Relaxed structures from a DFT study of interstitial B at the coincidence interface of Si-terminated CoSi2(111) with N-terminated wurtzite AlN(000-1)

They can include metastable forms and reference structures, such as a clean host or a free molecule. Learned potentials proposed many of the starting structures, and made any amorphous part.

A slab (Al52Co36N52Si72, net moment 8 μB), relaxed in r2SCAN with the first 53 atoms held:
212
Lattice="11.2757 0 0 -5.6379 9.765 0 0 0 33.66" pbc="T T F"
N 0.176 6.709 13.651
N 9.715 0.719 13.846
N 4.488 2.232 13.799
N 7.559 2.936 13.782
N -0.649 3.712 13.794
N 2.351 4.533 13.793
N 5.415 5.24 13.789
N -2.798 5.924 13.778
N 3.19 7.514 13.79
N 6.253 8.213 13.85
N -2.012 8.928 13.806
N 0.988 9.7 13.783
N 1.488 1.466 13.862
Al 6.229 1.706 14.346
Al 3.259 0.918 14.441
Al 9.303 2.517 14.44
Al 4.09 4 14.354
Al 7.144 4.7 14.353
Al -1.04 5.482 14.376
Al 1.856 6.281 14.371
Al 4.889 6.96 14.434
Al -0.272 8.388 14.364
Al 1.117 3.248 14.46
Al -3.301 7.631 14.463
Al 2.716 9.279 14.459
Al 0.179 0.21 14.569
Si 2.111 7.807 16.637
Si -1.71 7.852 16.642
Si 2.057 1.276 16.737
Si 9.616 1.294 16.721
Si 0.177 4.501 16.654
Si 5.817 7.832 16.716
Si 5.848 1.311 16.752
Si 3.943 4.515 16.758
Si 7.682 4.557 16.756
Co 0.189 6.721 16.759
Co 0.189 0.208 17.189
Co 3.943 0.233 17.203
Co 7.775 0.165 17.151
Co -1.701 3.445 17.211
Co 1.996 3.418 17.222
Co 3.966 6.725 17.178
Co -3.564 6.808 17.154
Co 5.824 3.458 17.36
Si -1.681 5.663 17.95
Si 2.048 5.628 17.963
Si 0.211 8.884 17.974
Si 7.712 2.344 18.084
Si 0.158 2.354 18.128
Si 3.924 2.384 18.12
Si 5.842 5.656 18.052
Si -3.567 8.929 18.094
Si 3.972 8.88 18.094
N 3.216 0.968 6.537
N 9.279 2.467 6.501
N 4.081 3.968 6.55
N -1.122 5.465 6.548
N 4.951 6.968 6.501
N -0.26 8.471 6.539
N 0.175 0.207 6.617
N 6.244 1.714 6.626
N 1.04 3.209 6.615
N 7.111 4.72 6.626
N 1.91 6.225 6.622
N -3.29 7.731 6.615
N 2.782 9.23 6.614
Al 9.705 0.783 6.947
Al 4.462 2.233 6.927
Al -0.749 3.721 6.897
Al 5.327 5.244 6.912
Al 0.121 6.737 6.909
Al 3.281 7.458 6.94
Al 6.201 8.173 6.95
Al -1.95 9.019 6.909
Al 1.001 9.682 6.95
Al 1.532 1.44 6.964
Al 7.608 2.947 6.953
Al 2.391 4.451 6.957
Al -2.806 5.96 6.951
N 9.731 0.691 8.894
N 1.466 1.464 8.904
N 4.523 2.202 8.908
N 7.544 2.968 8.904
N -0.668 3.696 8.882
N 2.34 4.465 8.897
N 5.394 5.22 8.901
N -2.875 5.972 8.891
N 0.197 6.716 8.888
N 3.206 7.483 8.887
N 6.259 8.24 8.896
N -2.011 8.961 8.888
N 1.062 9.745 8.892
Al -1.113 5.453 9.343
Al -0.262 8.475 9.348
Al 0.181 0.21 9.448
Al 3.212 0.951 9.394
Al 6.247 1.719 9.431
Al 9.299 2.458 9.382
Al 1.045 3.213 9.432
Al 4.093 3.964 9.385
Al 7.111 4.718 9.427
Al 1.918 6.223 9.403
Al 4.954 6.976 9.384
Al -3.296 7.723 9.428
Al 2.784 9.23 9.428
N 3.204 0.952 11.349
N 9.299 2.456 11.333
N 4.084 3.975 11.339
N -1.12 5.448 11.282
N 1.931 6.23 11.313
N 4.948 6.987 11.337
N -0.27 8.48 11.29
N 2.777 9.241 11.349
N 0.181 0.21 11.376
N 6.243 1.711 11.357
N 1.065 3.21 11.358
N 7.126 4.71 11.352
N -3.302 7.707 11.354
Al 0.175 6.718 11.764
Al 9.723 0.715 11.907
Al 1.483 1.459 11.916
Al 4.498 2.216 11.862
Al 7.564 2.951 11.86
Al -0.674 3.714 11.855
Al 2.351 4.488 11.864
Al 5.39 5.232 11.856
Al -2.832 5.955 11.854
Al 3.211 7.489 11.862
Al 6.249 8.222 11.91
Al -1.998 8.958 11.861
Al 1.026 9.711 11.857
Si 7.712 0.201 19.547
Si -3.563 6.736 19.542
Si 0.189 6.724 19.487
Si 3.946 6.722 19.549
Si 0.188 0.206 19.581
Si 3.95 0.216 19.562
Si -1.702 3.462 19.56
Si 2.058 3.462 19.574
Si 5.826 3.458 19.634
Co -1.66 5.65 20.242
Co 0.193 8.865 20.246
Co 0.181 2.383 20.341
Co 7.72 2.357 20.347
Co 2.039 5.651 20.251
Co 5.834 5.653 20.308
Co 3.93 2.369 20.367
Co -3.556 8.897 20.354
Co 3.939 8.89 20.352
Si 2.067 1.291 21.133
Si 5.828 1.269 21.093
Si 9.582 1.286 21.129
Si 0.188 4.563 21.115
Si 3.938 4.568 21.072
Si 7.724 4.56 21.065
Si -1.678 7.804 21.11
Si 2.062 7.804 21.114
Si 5.83 7.806 21.094
Si 0.19 2.402 22.557
Si 7.709 2.368 22.643
Si -1.684 5.644 22.572
Si 2.067 5.643 22.578
Si 5.83 5.636 22.605
Si 0.194 8.887 22.569
Si 3.949 2.37 22.655
Si -3.546 8.89 22.658
Si 3.932 8.887 22.657
Co 5.83 1.273 23.394
Co 3.965 4.574 23.365
Co 7.696 4.569 23.359
Co -1.658 7.794 23.422
Co 2.044 7.795 23.427
Co 5.831 7.776 23.382
Co 2.025 1.325 23.454
Co 9.632 1.323 23.453
Co 0.192 4.535 23.457
Si 0.192 0.116 24.121
Si -1.769 3.517 24.125
Si 2.154 3.519 24.129
Si 5.832 3.464 24.138
Si 3.941 0.214 24.181
Si 7.721 0.215 24.183
Si -3.568 6.721 24.165
Si 0.193 6.715 24.158
Si 3.956 6.723 24.169
Co 0.191 2.415 24.911
Si 5.831 1.292 25.695
Si 3.962 4.54 25.674
Si 7.7 4.54 25.67
Si -1.653 7.787 25.71
Si 2.038 7.784 25.713
Si 5.831 7.798 25.693
Si 2.151 1.271 25.76
Si 9.508 1.27 25.76
Si 0.193 4.781 25.793
Co 0.193 0.269 26.385
Co -1.599 3.463 26.411
Co 1.984 3.463 26.414
Co 5.832 3.467 26.428
Co 3.96 0.164 26.495
Co 7.702 0.161 26.498
Co -3.545 6.733 26.474
Co 3.933 6.733 26.478
Si 3.945 2.397 27.093
Si 7.717 2.397 27.094
Si -1.814 5.556 27.124
Si 2.199 5.556 27.124
Si 5.833 5.637 27.072
Si -3.62 8.902 27.083
Si 4.007 8.902 27.084
Si 0.192 8.989 27.153
Si 0.193 2.327 27.323
